SrMg$_2$Pt (001) (Cmcm), slab thickness = 12.2 Å / vdW-DF-C09 / work function: 2.68 eV
Al4P2BiAs (I-4) / WC / hole effective mass m$_h$* harmonically averaged over directions: 0.231 m_0 / enthalpy of mixing ΔH$_{mix}$ from the I$\bar{4}$2d end members Al$_2$PBi and Al$_2$PAs: 23.00 meV per atom
La$_2$Rh$_2$Pd (P4/mbm) / rev-vdW-DF2 / mean density of states in a window of roughly ±0.2 eV centred on E$_F$: 0.473 states/eV per atom
Ni$_5$Ge, (100) film, ~11 Å thick / HSE06 / magnetization M: 0.58 μ_B/atom
La3Zn2 (I4/mmm), (001) surface, 9.5 Å film / vdW-DF3-opt2 / work function: 3.07 eV
ZrCuSn (P31m), neutral Sn-on-Zr antisite, 27-atom cell, from the pure elements / r2SCAN+SOC (remark: doubtful: it includes the strain energy of another functional's geometry) / formation enthalpy: 2.02 eV
Zr$_3$Se$_4$ (C2/m) / PBEsol / Debye characteristic temperature from elastic data: 272.2 K
Zr$_2$TaSe$_5$Te (Cm), sheet, 1-layer slab / r2SCAN+D3(BJ)-ATM (remark: doubtful) / work function: 5.01 eV
InSb$_2$ (P6/mmm) / PBEsol / computed band gap: 0.00 eV
NbS (P3m1), Ba replacing Nb, site fraction 1/18 / r2SCAN+SOC (remark: doubtful: it includes the strain energy of another functional's geometry) / substitution energy: 2.29 eV
cubic Laves phase NbCo$_2$, Mg replacing Nb, site fraction 1/8 / TM / mean density of states in a window of roughly ±0.4 eV centred on E$_F$: 1.411 states/eV per atom / spin polarization near the Fermi level: -14.16 % / total spin moment per cell: 18.06 Bohr magnetons / largest local spin magnetic moment μ$_{spin}$: 1.166 Bohr magnetons
CoPt, (001) film, about 7 Å thick, with Rh for the outermost Pt / PBEsol+DMFT / long-time d-shell moment in the paramagnet (maximum over sites): 1.196 Bohr magnetons / highest instantaneous on-site magnetic moment of the d electrons: 1.780 Bohr magnetons / quasiparticle mass enhancement: 2.611